Computed values

crystal	space group	functional	remark	energy of mixing from Sn3GeO8 and Ti3GeO8 in the C2/m structure [meV/atom]
Ti2SnGeO8	P-1, no. 2	MACE-MPA-0 (machine-learned potential)	doubtful: the cell and its end members may not have kept one structure	23.95